With transition-state theory on ωB97M-V//r²SCAN+rVV10, we obtain for the reaction O-H* + Hf(NO3)4 → O-Hf(NO3)3* + HNO3 at a full inhibitor layer of acetic acid (bound by AcOH + OH* → C2H3O2* + H2O; 6.7 per nm²), less one molecule per cell, on amorphous HfO2 surface bearing 6.7 OH groups per nm² (surface cell area 1.19 nm², p = 10 Pa) (remark: not checked against measurements; a surface atom is drawn up, over an unknown barrier; from a constrained structure, not a true saddle; one patch of a glass that a learned potential made; with estimated vibrations) a log10 of the net rate per site in s⁻¹ at 150 °C, ignoring competing reactions of -0.9, a log10 of the net rate per site in s⁻¹ at 250 °C, ignoring competing reactions of 0.7 and a log10 of the net rate per site in s⁻¹ at 350 °C, ignoring competing reactions of 0.1.
With transition-state theory on optB88-vdW//r²SCAN+rVV10, we obtain for the reaction NiCp2 → C10H9Ni* + H* (by C-H scission; NiCp2 = bis(cyclopentadienyl)nickel) at a full inhibitor layer of aniline (bound by aniline → C6H6N* + ½ H2; 5.4 per nm²), less one molecule per cell, on bare Cu(111) (1.48 nm² cell, gas at 10 Pa) (remark: not checked against measurements; assumes that the H is carried off; with estimated vibrations) a log10 of the net rate per site in s⁻¹ at 150 °C, ignoring competing reactions of -28.4, a log10 of the net rate per site in s⁻¹ at 250 °C, ignoring competing reactions of -22.9 and a log10 of the net rate per site in s⁻¹ at 350 °C, ignoring competing reactions of -19.1.